Calculated properties

HoPdSb (space group F$\bar{4}$3m, cubic) by HSE (remark: 4f levels left out) -> theoretical E$_{g}$ 0.43 eV